Calculated properties

When Cd3Zn2SeS3Te in Cm is calculated with optB88-vdW (remark: doubtful: the gap is so narrow that the bands may be inverted), the hole mass (harmonic mean over directions) is 0.547 m_e.